First-principles data

rev-vdW-DF2 run on CH3CH(CH3)NC(CH3)N(ads) → CH3C(CH3)NC(CH3)N(ads) + H(ads) on NiAl(110) with mixed Al/Ni termination finished: C-H distance in the transition state (breaking bond) = 1.79 Å, magnitude of the transition state's imaginary frequency (rigid slab) = 425 cm-1, net Bader charge on the adsorbate in the transition state = -1.58 e, zero-point correction to the forward barrier = -0.20 eV
rev-vdW-DF2 run on bond scission of adsorbed CH3CH2CH2CH3 that gives CH3CH2CH2CH2* and H* on ruthenium (10-11) finished: C-H distance in the transition state (breaking bond) = 1.55 Å, magnitude of the transition state's imaginary frequency (rigid slab) = 875 cm-1, net Bader charge on the adsorbate in the transition state = -0.12 e, zero-point correction to the forward barrier = -0.14 eV
rev-vdW-DF2 run on reaction NiCp2* → Ni(cyclo[CCHCHCHCH])(Cp)* + H* on Ni(111) finished: C-H distance in the transition state (breaking bond) = 1.69 Å, magnitude of the transition state's imaginary frequency (rigid slab) = 864 cm-1, net Bader charge on the adsorbate in the transition state = -0.30 e, zero-point correction to the forward barrier = -0.18 eV
rev-vdW-DF2 run on the reaction cyclo[CCH2CH2CHCHCHCH2CH]* → cyclo[CCH2CHCHCHCHCH2CH]* + H* on Al-terminated θ-CuAl2(001) finished: C-H distance in the transition state (breaking bond) = 1.89 Å, magnitude of the transition state's imaginary frequency (rigid slab) = 589 cm-1, net Bader charge on the adsorbate in the transition state = -2.87 e, zero-point correction to the forward barrier = -0.20 eV
rev-vdW-DF2 run on the reaction CH3CHCH2* → CH3CCH2* + H* on Ni-terminated δ-Ni2Si(100) (axes b < a < c) finished: C-H distance in the transition state (breaking bond) = 1.87 Å, magnitude of the transition state's imaginary frequency (rigid slab) = 404 cm-1, net Bader charge on the adsorbate in the transition state = -0.30 e, zero-point correction to the forward barrier = -0.17 eV
rev-vdW-DF2 run on reaction cyclo[CH2CH2CH2CHCH]* → cyclo[CH2CH2CHCHCH]* + H* on Si-terminated TaSi2(10-12) finished: C-H distance in the transition state (breaking bond) = 1.56 Å, magnitude of the transition state's imaginary frequency (rigid slab) = 759 cm-1, net Bader charge on the adsorbate in the transition state = -0.99 e, zero-point correction to the forward barrier = -0.15 eV
rev-vdW-DF2 run on bond scission of adsorbed CHC(CF3)O that gives CC(CF3)O* and H* on rhodium (211) finished: C-H distance in the transition state (breaking bond) = 1.49 Å, magnitude of the transition state's imaginary frequency (rigid slab) = 692 cm-1, net Bader charge on the adsorbate in the transition state = -0.80 e, zero-point correction to the forward barrier = -0.15 eV
rev-vdW-DF2 run on Ta(C2H5)F4(ads) → Ta(C2H4)F4(ads) + H(ads) on Al-terminated Al3Ta(110) (remark: the barrier may be too low, as DFT didn't follow the whole path) finished: C-H distance in the transition state (breaking bond) = 1.76 Å, magnitude of the transition state's imaginary frequency (rigid slab) = 366 cm-1, net Bader charge on the adsorbate in the transition state = -2.14 e, zero-point correction to the forward barrier = -0.10 eV
rev-vdW-DF2 run on bond scission of adsorbed (CH3)3CNH2 that gives CH3C(CH2)(CH3)NH2* and H* on iridium (111) finished: C-H distance in the transition state (breaking bond) = 1.48 Å, magnitude of the transition state's imaginary frequency (rigid slab) = 833 cm-1, net Bader charge on the adsorbate in the transition state = 0.23 e, zero-point correction to the forward barrier = -0.14 eV
rev-vdW-DF2 run on reaction CH3CH* + O* → CH2CH* + OH* on the Co(0001) surface finished: C-H distance in the transition state (breaking bond) = 1.47 Å, H-O distance in the transition state (forming bond) = 1.26 Å, magnitude of the transition state's imaginary frequency (rigid slab) = 1558 cm-1, net Bader charge on the adsorbate in the transition state = -1.22 e, zero-point correction to the forward barrier = -0.16 eV
rev-vdW-DF2 run on CH2N(ads) → HCN(ads) + H(ads) on Si-terminated CoSi2(111) finished: C-H distance in the transition state (breaking bond) = 1.66 Å, magnitude of the transition state's imaginary frequency (rigid slab) = 763 cm-1, net Bader charge on the adsorbate in the transition state = -1.37 e, zero-point correction to the forward barrier = -0.17 eV
rev-vdW-DF2 run on reaction Mo(N(CH3)2)2* + O* → Mo(CH3NCH2)(N(CH3)2)* + OH* on Mo(321) finished: C-H distance in the transition state (breaking bond) = 1.46 Å, H-O distance in the transition state (forming bond) = 1.21 Å, magnitude of the transition state's imaginary frequency (rigid slab) = 1312 cm-1, net Bader charge on the adsorbate in the transition state = -1.34 e, zero-point correction to the forward barrier = -0.12 eV
rev-vdW-DF2 run on RhAl(110), Al/Rh-terminated: CH* → C* + H* finished: C-H distance in the transition state (breaking bond) = 1.70 Å, magnitude of the transition state's imaginary frequency (rigid slab) = 880 cm-1, net Bader charge on the adsorbate in the transition state = -1.57 e, zero-point correction to the forward barrier = -0.13 eV
rev-vdW-DF2 run on reaction C2H5* + O* → CH3CH* + OH* on the Cu(111) surface finished: C-H distance in the transition state (breaking bond) = 1.43 Å, H-O distance in the transition state (forming bond) = 1.25 Å, magnitude of the transition state's imaginary frequency (rigid slab) = 1575 cm-1, net Bader charge on the adsorbate in the transition state = -1.09 e, zero-point correction to the forward barrier = -0.16 eV
rev-vdW-DF2 run on the reaction cyclo[CH2CH2CH2CHCH]* → cyclo[CH2CH2CHCHCH]* + H* on Al/Co-terminated CoAl(110) finished: C-H distance in the transition state (breaking bond) = 1.52 Å, magnitude of the transition state's imaginary frequency (rigid slab) = 866 cm-1, net Bader charge on the adsorbate in the transition state = -0.68 e, zero-point correction to the forward barrier = -0.12 eV
rev-vdW-DF2 run on reaction CHCC* → CCC* + H* on Si-terminated ZrSi2(021) (axes c < a < b) finished: C-H distance in the transition state (breaking bond) = 1.51 Å, magnitude of the transition state's imaginary frequency (rigid slab) = 1214 cm-1, net Bader charge on the adsorbate in the transition state = -2.27 e, zero-point correction to the forward barrier = -0.14 eV